Computed values

With GGA-PBEsol, we obtain for Bi substituting for Sb in HfPdSb (Pnma) (1 in 8) a ΔE_sub of 1.03 eV.